gaseous Fe(dmbd)(CO)3⁺, doublet, cation of: tricarbonyl(2,3-dimethylbutadiene)iron / PBE0-D3(BJ)//ωB97X-D3(BJ) / relative electronic energy of the quartet state (doublet = 0) 0.64 eV
w-ZnO:Ca with Ca at 25% of cation sites, (0001) film, +2% biaxial strain, Zn36Ca12O48 SQS cell, homogeneous polarization switching via the h-BN-like structure / r2SCAN+rVV10 (remark: this method missed its lab check; real films switch at far lower fields) / forward-switching intrinsic E_c, from the steepest gradient of the energy–polarization path 13.8 MV/cm / intrinsic switching field from the maximum slope of the energy path, backward 13.3 MV/cm
InP (F-43m) with Y on 6.25% of the In sites (1.2×10²¹ cm⁻³), periodic array of neutral dopants, at the undoped r2SCAN+rVV10 lattice, no spin-orbit coupling / TASK on r2SCAN geometries (remark: the same calculation in HSE06 missed its lab check) / theoretical doped-minus-undoped band gap difference using the host-like band edges 0.257 eV
Ce-doped tetragonal ZrO2 (P42/nmc) with 12.5% of the cation sites substituted, coherent with the (111) plane of the polar phase at 0% biaxial strain, in its own most stable orientation, one SQS supercell (Zr28Ce4O64) / r2SCAN+rVV10 (remark: this method missed its lab check) / ΔE relative to the polar Pca2_1 film 8.9 meV per formula unit